Calculated properties

Within DFT-HSE06, neutral interstitial Ba in Ba3Bi4Li4 (space group C2/m) (33-atom cell) is found to have a density of states within about 0.4 eV of the Fermi level of 0.075 states/eV per atom.
Cu substituting for Ge in Cr3Ge (space group Pm-3n) (1 in 8) was studied in OFR2, where its density of states within about 0.4 eV of the Fermi level equals 0.741 states/eV per atom.
Neutral C in an interstitial position in AgMnZn (space group P4/nmm) (24-atom cell) was studied in DFT-r2SCAN, where its density of states within about 0.4 eV of the Fermi level equals 0.375 states/eV per atom, its spin polarisation near the Fermi level equals -11.71 %, its net spin moment of the cell equals 25.37 μB and its largest spin moment on one atom equals 3.537 μB.
The neutral Ag vacancy (13-fold site) in Ag2Sn (space group P-62m) (27-atom cell) was studied in HISS, where its density of states within about 0.4 eV of the Fermi level equals 0.264 states/eV per atom.
Within r2SCAN+D3(BJ), the neutral Pd vacancy in PdRb2SSe (space group Imm2) (35-atom cell) (remark: doubtful: the run may have ended in a false, metastable or unconverged electronic or spin state) is found to have a net spin moment of the cell of 2 μB.
Within DFT-PBEsol, a (10-11) film of Ta5Nb2Ni6 (about 8 Å thick (on the ordered crystal's own axes), with V for the outermost Nb) is found to have a mean distance to the nearest neighbour of 2.480 Å, a height between the outermost atoms of 7.521 Å and a distance from a replaced site to the nearest atom of the rest of the film of 2.599 Å.
A two-dimensional crystal of S3SeSnZr (space group Cm) (1 layer) was studied in rVV10 (remark: doubtful: the smearing may have much effect on the result), where its ionization potential equals 6.41 eV.
Within rMS-RPBEl, a (100)-oriented surface of Mg2S5Zn3 (space group Imm2) (5.8 Å film) is found to have an ionization potential of 6.01 eV.
SnVW (space group I4/mmm) was studied in DFT-r2SCAN, where its density of states within about 0.2 eV of the Fermi level equals 0.881 states/eV per atom, its shear modulus (Hill average) equals 56.48 GPa, its Young's modulus (Hill average) equals 151.0 GPa, its elastic constant C11 equals 224.8 GPa, its elastic constant C12 equals 119.4 GPa and its elastic constant C13 equals 124.7 GPa.
CdSe3TeZn3 (space group R3m) was studied in EV93, where its computed widest gap near the Fermi level equals 1.441 eV and its computed gap between filled and empty levels equals 1.441 eV.
Al4IrNi2Rh (space group P4/mmm) was studied in DFT-r2SCAN, where its density of states within about 0.2 eV of the Fermi level equals 0.393 states/eV per atom.
Within DD-RSH-CAM, Rh substituting for Cu in Cu2O (space group Pn-3m) (1 in 16) is found to have a computed widest gap near the Fermi level of 1.689 eV and a computed gap between filled and empty levels of 1.689 eV. Experiment gives undoped Cu2O (Pn-3m) a band gap of 2.17 eV.
Within DFT-r2SCAN, neutral antisite Al on the Sb sublattice (site 2 of 2) in Al4AsPSb2 (space group R3m) (32-atom cell) is found to have a mean outward shift of the defect site's first shell of neighbours of -0.065 Å and a largest shift of a host atom of 0.116 Å.
The (11-20) surface of MgRh4Zn3 (space group R-3m) (10.6 Å film) was studied in N12, where its work function equals 4.36 eV.
Within DFT-HSE06, breyite (CaSiO3) (space group P-1) is found to have a formation energy of -3.12 eV per atom. In the lab, it shows a formation enthalpy of -1630 kJ/mol, or -3.379 eV/atom (wollastonite, 298 K, derived from reaction equilibria, phase equilibrium experiments).
Neutral antisite Mn on the Pd sublattice in Al2MnPd (space group P4/mmm) (32-atom cell, from the pure elements) was studied in SevenNet-l3i5 (machine-learned potential), where its formation energy equals 1.44 eV.